First-principles data

Compound, Space group, Method, Remark, Formation energy [eV/atom], measured
Ti6FeRuRh4, No. 139, OFR2, doubtful: it includes the strain energy of another functional's geometry, -0.69, -
BaBiPO6, No. 149, r2SCAN, -, -1.92, -
CoRhF6, No. 148, PBEsol, -, -1.64, -
Ga3Al2N5, Imm2, WC, doubtful: it includes the strain energy of another functional's geometry, -1.11, -
Rh3PdPt2O6, No. 12, MACE-MPA-0 (machine-learned potential), -, -0.60, -
Hg4Ag3, No. 139, vdW-DF3-opt2, doubtful: it includes the strain energy of another functional's geometry, 0.06, Hg4Ag3 (phase not stated): formation enthalpy -0.7 kcal/mol
Cr4NiGaS8, No. 216, PBEsol, -, -0.71, -
Nb3V3Al2, No. 107, r2SCAN, -, -0.15, -
HfSnPtS6, No. 156, r2SCAN, doubtful: it includes the strain energy of another functional's geometry, -0.93, -
ScZn2BiO6, No. 146, r2SCAN+D3(BJ)-ATM, -, -1.95, -
sodium tribromide, No. 2, optB86b-vdW, doubtful: it includes the strain energy of another functional's geometry, -1.05, -
Cd2HgSnS4, No. 25, HSE06, -, -0.45, -